Calculated properties

DFT-r2SCAN gives a Zn atom (bonded to 4 O; 2.25 Å from the defect) at an O vacancy (charge +2; the missing O was bonded to 2 In and 2 Zn; nearest metals In at 2.2 Å, Zn at 2.2 Å, Zn at 2.2 Å, In at 2.3 Å and Zn at 3.6 Å) in amorphous 5:1:6 indium-gallium-zinc oxide (remark: not checked against measurements; a learned potential made the glass; includes a lasting rearrangement of the glass; without the cell's charged background, about 0.2 eV higher per unit of positive charge; with the core hole its sign may differ) an initial-state chemical shift of the Zn 1s binding energy from its mean in the defect-free film of 0.20 eV and an initial-state zinc 1s core-electron binding energy minus that of the same atom without the defect of -0.04 eV.

rev-vdW-DF2 on r²SCAN+rVV10 geometries gives one He atom in hydrogenated amorphous carbon (a-C:H) with 36% H (modelled as C96H54) (at one cell's bottleneck, in a ring of 26 C atoms, centred 1.47 Å from the nearest atom of the undisturbed glass, closest contact He to H 1.81 Å) (remark: not checked against measurements; the glass is a bond-switching model) a permeation barrier (highest point on the lowest-barrier path through the glass, relative to the free gas) of 0.56 eV and a diffusion activation energy E_D (maximum along the most favourable pathway through the glass, measured from the most stable site) of 0.62 eV.

HSE06 on r²SCAN geometries gives an O atom (bonded to 2 In and 2 Ga at 1.90 to 2.39 Å) in a-InGaZnO4 (low density, 5.53 g/cc) (defect-free, quenched sample 8) (remark: such values missed their lab check; a learned potential made the glass) a ¹⁷O quadrupolar coupling constant C_Q of 1.66 MHz.

PBEsol on r²SCAN geometries gives substitutional Cu on the Pt site at the maximum of the generalized stacking fault energy (GSFE) curve for 1/6[11-2] slip on the (111) plane in platinum (space group Fm-3m) (remark: not checked against measurements) an E_seg at the site nearest the fault plane, negative for binding of 0.046 eV and a segregation energy at the lowest-energy site near the fault (negative = bound) of -0.015 eV.

harmonic transition-state theory on optB88-vdW//rev-vdW-DF2 predicts that the reaction chd* → cyclo[CH2CHCHCHCHCH]* + H* on N/Ti-terminated TiN(100) (chd: 1,3-cyclohexadiene) (remark: the same calculation in rev-vdW-DF2 missed its lab check on barriers) has a lg(k_fwd/s⁻¹) at 200 °C of 2.1, a lg(k_fwd/s⁻¹) at 300 °C of 3.9, a lg(k_fwd/s⁻¹) at 400 °C of 5.2, a log10 of the reverse reaction rate per site in s⁻¹ at unit coverages and 300 °C of 4.4 and a base-10 logarithm of the reactive sticking coefficient at 300 °C of -5.2.

transition-state theory on rev-vdW-DF2//r²SCAN+rVV10 gives the reaction Hf(NMe2)4 → Hf(NMe2)3* + NMe2* (Hf(NMe2)4 = tetrakis(dimethylamido)hafnium) at a full inhibitor layer of benzaldehyde (bound by benzaldehyde → C7H5O* + ½ H2; 2.5 per nm²) on bare Ru(0001) slab (1.57 nm² cell, gas at 10 Pa) (remark: not checked against measurements; an unconfirmed saddle; the inhibitors move aside, over an unknown barrier; the product can fall back, so it assumes a further step that takes 1 s; with estimated vibrations) a common logarithm of the net per-site reaction rate in s⁻¹ at 150 °C, competition from other reactions ignored of -23.1, a common logarithm of the net per-site reaction rate in s⁻¹ at 250 °C, competition from other reactions ignored of -22.0 and a common logarithm of the net per-site reaction rate in s⁻¹ at 350 °C, competition from other reactions ignored of -21.7.

scalar-relativistic ωB97M-V predicts that the isolated neutral He–Ne diatomic system (lowest electronic state found, relative to the separate atoms) (remark: the same calculation in r2SCAN missed its lab check on noble gases' repulsion below 80 eV) has an interaction potential at an internuclear distance of 0.6 Å of 43.66 eV, an interaction potential at an internuclear distance of 0.7 Å of 31.51 eV, an interaction potential at an internuclear distance of 0.8 Å of 22.35 eV, an interaction potential at an internuclear distance of 0.9 Å of 15.34 eV, an interaction potential at an internuclear distance of 1 Å of 10.29 eV and an interaction potential at an internuclear distance of 1.1 Å of 6.810 eV.

r²SCAN+rVV10 predicts that the reaction P-O + H2 → P-H + H-O of one molecule with one P-O bond in phosphosilicate glass with one P to eight Si (modelled as Si32P4O74) (at one 1.55 Å bond picked as typical, with the attacked P bonded to 4 O, and the leaving O to 1 P and 1 Si at an angle of 145° to the bond) (remark: the glass is a bond-switching model; the highest of 2 saddles; the H passes by way of another atom; a higher saddle may lie on the way) has a zero-point energy correction to the transition-state energy relative to the free gas and the empty glass of 0.12 eV.

DD-PBE0 gives the N dopant at the O site of amorphous In-Ga-O with cation ratio In:Ga = 2:1 (at an O site originally bonded to Ga at 1.87 Å, Ga at 1.89 Å, In at 2.41 Å, In at 2.47 Å, Fermi level at the conduction band minimum, against ½N2 and ½O2) (remark: a learned potential made the glass; not checked against measurements, and a related check on crystals missed; one site in one model) an E_form, charge state +1 of 6.13 eV and an E_form, charge state -1 of 2.84 eV.

a mean-field microkinetic model on RPBE//rev-vdW-DF2 (worse than guessing on published processes) gives Mo thermal ALD on Mo(110) with Mo(C6H6)2 as the precursor and N2O as the co-reactant (doses: 10 Pa for 2 s then 100 Pa for 10 s, with 5 s purges) (remark: this model missed its lab check; the model has no sink for the precursor's carbon, so any that stays limits growth; saturation is unsure, as dense layers rebuild the surface; self-limited growth) a net Mo atom uptake per ALD cycle at 200 °C of 14 atoms/nm².

HSE06 on r²SCAN+rVV10 geometries gives anatase TiO2:W,N (1 W replacing Ti, 2 N replacing O, 8-formula-unit cell) (lowest arrangement found, stress-free, space group Cm) (remark: not checked against measurements) a computed E_gap of 2.8 eV.

r²SCAN molecular dynamics predicts that the recoil ejection of Br from the surface of Si(100)-(2×1), with one H on each dimer atom, then modified (H replaced by Br: 5.1 per nm²) (kick along the outward normal to the Br atom, which has 1 Br-Si bond to the surface and is outermost, 1.18 nm² cell at 0 K) (remark: this method missed its lab check on differences between elements' cohesive energies; from the kinematics of one elastic head-on hit from behind, so not a sputtering threshold) has a He ion energy at which the maximum energy transfer equals the threshold recoil energy of 26.4 eV, a Ne ion energy at which the maximum energy transfer equals the threshold recoil energy of 7.46 eV, an Ar ion energy at which the maximum energy transfer equals the threshold recoil energy of 5.41 eV, a Kr ion energy at which the maximum energy transfer equals the threshold recoil energy of 4.81 eV, a Xe ion energy at which the maximum energy transfer equals the threshold recoil energy of 5.11 eV and a threshold electron energy for knock-on ejection of 152 keV.

RPBE//rev-vdW-DF2 predicts that the reaction Rh(C2H4)2(Cp)* → Rh(C2H4)(Cp)* + C2H4* on Rh(111) precovered with 5.7 NH per nm² (1.57 nm² cell) has an energy of the activated complex relative to the reactant in the gas phase of 1.71 eV.

r²SCAN on r²SCAN+rVV10 geometries gives the reaction Si-O + H2 → Si-H + H-O of one molecule with one Si-O bond in organosilicate glass (SiCOH) with CH2 as a quarter of its bridges (modelled as Si32C16O48H32) (lowest found in a search over such bonds) (remark: barely checked against measurements; the glass is a bond-switching model; probably about 0.2 eV too low, to judge by coupled cluster on molecules) a transition state energy E_TS (referenced to the free gas and pristine glass) of 2.26 eV.

PBE0-D3(BJ) on r²SCAN+rVV10 geometries predicts that one Ar atom in a-TiO2 (remark: not checked against measurements; a learned potential made the glass) has a solution energy E_sol at the lowest-energy site (gas-phase reference, negative = bound, median over 5 simulation cells) of 1.04 eV.

transition-state theory on HSE06-D3(BJ)//r²SCAN+rVV10 predicts that the reaction RuCpEt(CO)2 → Ru(C5H5)Et(CO)* + CO (RuCpEt(CO)2 = dicarbonyl(cyclopentadienyl)(ethyl)ruthenium) on β-Si3N4(0001) slab carrying 6.0 OH and 6.0 NH surface groups per nm² (1.50 nm² cell, gas at 10 Pa) (remark: r2SCAN+rVV10 missed its lab check on sticking probabilities; the slab has a lower form; with estimated vibrations) has a log10 k_fwd (k_fwd in s⁻¹, adsorbed reactant) at 250 °C of -7.8.

rev-vdW-DF2//r²SCAN+rVV10 predicts that adsorbed AsH3 on a bare monoclinic ZrO2 (-111) surface (coverage 0.75 per nm², intact) (remark: not checked against measurements) has an energy of adsorption, negative when adsorption is favorable of -0.50 eV.

r²SCAN+rVV10 predicts that calcium- and titanium-codoped wurtzite AlN, with 8.33% and 8.33% of cation sites occupied, respectively (stress-free, one quasi-random Al40Ca4Ti4N48 cell) has a mean Bader net atomic charge on aluminum of 2.49 e, a mean Bader net atomic charge on calcium of 1.43 e, a mean Bader net atomic charge on titanium of 2.05 e and a mean Bader net atomic charge on nitrogen of -2.37 e.

HSE06 (relaxed in HSE06) predicts that the F dopant at the O site of amorphous In-Ga-O with cation ratio In:Ga = 1:1 (at an O site originally bonded to Ga at 1.83 Å, In at 2.11 Å, In at 2.16 Å) (remark: a learned potential made the glass; not checked against measurements; one site in one model; includes a lasting rearrangement of the glass) has a transition level ε(+/−) measured down from the CBM of -0.48 eV.

transition-state theory on r²SCAN+rVV10 (no better than guessing on published processes) gives the initial uptake of tricarbonyl(trimethylenemethane)ruthenium after the inhibitor (dimethylamino)trimethylsilane (100 Pa; a layer with a one-molecule gap in each cell wherever it stays, which leaves SiOCH with none) on bare Ru(0001) vs. methylated amorphous SiO2 standing in for SiOCH, σ(Si-CH3) = 2.8 nm⁻², σ(OH) = 1.4 nm⁻² (precursor at 10 Pa) (remark: this method missed its lab check on sticking probabilities; first steps on ideal surfaces, not a film's selectivity; one patch of a glass that a learned potential made; the slab may have a lower form; this approach missed its lab check on selectivity; uptake on Ru(0001) may be too high; uptake on SiOCH may be too low) a log10 of the Ru(0001)/SiOCH uptake rate ratio at 150 °C of 11.0.

r²SCAN ΔSCF on r²SCAN+rVV10 geometries gives an O atom (bonded to N, and to Si of the surface) of intact adsorbed N2O on pristine NiSi(010) in the Pnma setting with b as the smallest lattice parameter (coverage 0.89 per nm²) (remark: its lab check passed, but had no case like this; the thin slab distorts; the surface is metastable, as it has a lower form; at best metastable, as a reacted form is lower; a bond of the surface opens) a binding energy of the O 1s photoemission line (zero at the Fermi level, calibrated using one measured line) of 531.06 eV.

DFT-r2SCAN predicts that W on Co's site in CoSi (space group P213) has an Ω_rel (supercell size: 216 sites) of 11.2 Å³, a d_min(defect–Si) of 2.36 Å, a Δr(W), displacement of the defect atom from the site centre of 0.06 Å and a net atomic charge of the W defect atom from Bader analysis of -0.06 e.

PBEsol + non-self-consistent spin-orbit coupling on rescaled r²SCAN geometries predicts that a freestanding 0.6-nm-thick (001)-oriented thin film of platinum monosilicide (space group Pnma) (8 atomic layers, both faces Si-terminated and cut 0.66 Å above the next Pt layer, 300 K, current along [010]) (remark: not checked against measurements) has a width-normalised ballistic conductance for a chemical potential shift of -0.2 eV of 7.38 G₀/nm, a width-normalised ballistic conductance for a chemical potential shift of -0.1 eV of 7.06 G₀/nm, a width-normalised ballistic conductance for a chemical potential shift of +0.1 eV of 6.65 G₀/nm and a width-normalised ballistic conductance for a chemical potential shift of +0.2 eV of 6.25 G₀/nm.

B3LYP-D4/C-PCM gives the first intermediate in the aqueous cleavage of the Si-C bond of SiF3-CH3 (a cluster model of a low-k organosilicate) by OH⁻ (4 further explicit waters, etchant at 1 mol/L, associative path; at this point: adduct) a Si–C distance to the leaving group of 1.866 Å, a d(Si–O) of the new bond of 1.687 Å and a bond angle between the newly attached and departing groups of 124 degrees.

a collision-limit estimate on r²SCAN-D4//PBE0-D3(BJ) gives the gas-phase reaction ZnMe(OSiMe3) → ZnMe + OSiMe3 (remark: not checked against measurements) an upper bound on log10(k∞/s⁻¹) at 200 °C of -29.6, an upper bound on log10(k∞/s⁻¹) at 300 °C of -21.3 and an upper bound on log10(k∞/s⁻¹) at 400 °C of -15.5.

DD-PBE0 gives F at an interstitial site in amorphous Ga-Zn oxide (Ga:Zn = 1:5 at. ratio) (at a site where it rests at charge -1 as a fluoride ion, with F bonded to Zn at 1.95 Å, Zn at 2.08 Å, Fermi level at the conduction band minimum, against ½F2) (remark: a learned potential made the glass; not checked against measurements; one site in one model) an E_form, charge state -1 of -4.35 eV.

CCSD(T)//ωB97X-D3(BJ) predicts that the gas-phase dissociative electron attachment e⁻ + SiH2Et2 → SiHEt2 + H⁻ (remark: not checked against measurements) has a minimum energy thermochemically required for the reaction at 0 K of 3.25 eV.

optB88-vdW//rev-vdW-DF2 gives the reaction IrSi(s) + SiHCl3(g) → 1/4 Ir4Si5(s) + 3/4 SiCl4(g) + 1/2 H2(g) (remark: not checked against measurements) a reaction energy from total electronic energies of -0.10 eV, a free energy of reaction, ΔG_r, at 200 °C and a partial pressure of 1 bar for each gas of -0.14 eV, a free energy of reaction, ΔG_r, at 300 °C and a partial pressure of 1 bar for each gas of -0.15 eV and a free energy of reaction, ΔG_r, at 400 °C and a partial pressure of 1 bar for each gas of -0.16 eV.

DFT-r2SCAN predicts that substitutional Mn solute on the Al site at a coherent (111) twin boundary in aluminium (space group Fm-3m) (remark: not checked against measurements; the reference site may not be converged) has an E_seg at the site nearest the fault plane, negative for binding of 0.022 eV and a segregation energy at the lowest-energy site near the fault (negative = bound) of 0.019 eV.

ωB97M-V//r²SCAN+rVV10 gives the reaction O-Hf(C5H5)(NMe2)2* + H2 → O-HfH(C5H5)(NMe2)* + HNMe2 (co-reactant's ligand exchange; following O-H* + HfCp(NMe2)3 → O-Hf(C5H5)(NMe2)2* + HNMe2; the grafted Hf is bonded to one O of the surface) on α-cristobalite SiO2(101) surface with a single-silanol density of 4.9 nm⁻² (1.63 nm² cell) (remark: not checked against measurements) a precursor-state adsorption energy before reaction (negative = bound) of -0.06 eV.

HSE06 on r²SCAN geometries gives an O atom (bonded to 3 Ga; 2.50 Å from the defect) at an O vacancy holding two H (charge 0; as two H on metals; the missing O was bonded to 3 Ga; nearest metals Ga at 1.6 Å, Ga at 2.0 Å, Ga at 2.1 Å, Ga at 3.5 Å and Ga at 3.5 Å) in amorphous Ga-Zn oxide (Ga:Zn = 5:1) (remark: such values missed their lab check; a learned potential made the glass) a ¹⁷O quadrupolar coupling constant C_Q of 5.73 MHz.

HSE06-D3(BJ)//r²SCAN+rVV10 predicts that the etch reaction ScF3(s) + 2 HNMe2(g) → ScF(NMe2)2(g) + 2 HF(g) of bulk ScF3 crystal (space group Pm-3m) (remark: only r2SCAN+rVV10 has a lab check's verdict) has a ΔE_rxn per atom removed (overall reaction) of 6.19 eV.